Computed values

A neutral Mg-on-Ag antisite (8-fold site) in Mg3Ag4Al in R-3m (32-atom cell) was studied in r2SCAN meta-GGA, where its density of states within about 0.4 eV of the Fermi energy equals 0.242 states/eV per atom. Within DFT (PBEsol), a substitutional In impurity at the Pb site in La3PbC in R-3m (1 in 7) is found to have a density of states within about 0.4 eV of the Fermi energy of 0.572 states/eV per atom. Within DFT (PBEsol), Zr4GaSnN2 in P-6m2 is found to have a density of states within about 0.4 eV of the Fermi energy of 0.407 states/eV per atom. A neutral Ga-on-Sb antisite in Ca4GaSb in P4/mmm (24-atom cell) was studied in r²SCAN+SOC, where its density of states within about 0.4 eV of the Fermi energy equals 0.612 states/eV per atom. Au substituting for Pt (site 4 of 5) in RuPt12Pd3 in P4/mmm (1 in 24) was studied in DFT (PBEsol), where its density of states within about 0.4 eV of the Fermi energy equals 1.465 states/eV per atom. Within DFT (PBEsol), a neutral vacancy on the Ga sublattice in Cu4GaGe in C2/m (24-atom cell) is found to have a density of states within about 0.4 eV of the Fermi energy of 0.292 states/eV per atom. Within HSE06 hybrid DFT, MgSc3Ru2 in P4/mmm is found to have a density of states within about 0.4 eV of the Fermi energy of 0.448 states/eV per atom. A substitutional P impurity at the Si site (site 4 of 4) in WSi4C5 in R3m (1 in 16) was studied in HSE06 hybrid DFT (remark: doubtful: the cells may differ in a second way, such as a distortion that only some of them made, so their differences needn't come from the stated change), where its density of states within about 0.4 eV of the Fermi energy equals 0.162 states/eV per atom. PtAuB2 in F222 was studied in HSE12s, where its density of states within about 0.4 eV of the Fermi energy equals 0.235 states/eV per atom. ordered Ge1.5Si2.5C3 in P1 was studied in HSE06 hybrid DFT, where its density of states within about 0.4 eV of the Fermi energy equals 0.090 states/eV per atom. Within TASK, Ga13N2 in R-3m is found to have a density of states within about 0.4 eV of the Fermi energy of 0.157 states/eV per atom. Within HSE06 hybrid DFT, a neutral Al-on-Nb antisite in TiNb2Mo4Al in R-3m (32-atom cell) is found to have a density of states within about 0.4 eV of the Fermi energy of 0.733 states/eV per atom.